{"formula": "Bi2Ni2ZrMg", "sg": "Fdd2", "case": "substitutional Ta impurity at the Zr site, 1 in 4", "xc": "r2SCAN meta-GGA", "unit-cell edge length a [Å]": 8.769, "b [Å]": 8.765, "c-axis lattice parameter [Å]": 12.40, "average bond length at the dopant site (4 nearest neighbors) [Å]": 2.540, "per-atom volume change ΔV/V_0 [%]": -0.842}
{"formula": "RuRh8", "case": "(100) film, about 8 Å thick ({110} on the underlying cubic axes), with Au for the outermost Rh", "xc": "r2SCAN meta-GGA", "remark": "doubtful", "density of electronic states g(E) within roughly 0.2 eV on either side of the Fermi level [states/eV per atom]": 1.314}